- In2O5Ti (space group Pnma, no. 62): r2SCAN for the defects, against the other code's G0W0 band edges Fermi-level limit for hole doping measured upward from the one-shot GW valence band top 1.90 eV, n-type doping limit below the G0W0 CBM -0.80 eV